Computed values

[DFT (r2SCAN)] IrCu, (100) surface slab, ~11 Å slab cut parallel to the {111} planes of the cubic parent structure: work function = 5.18 eV
[DFT (r2SCAN)] SrYGa4 (space group I-4m2), (100) surface, 8.4 Å film: work function = 3.68 eV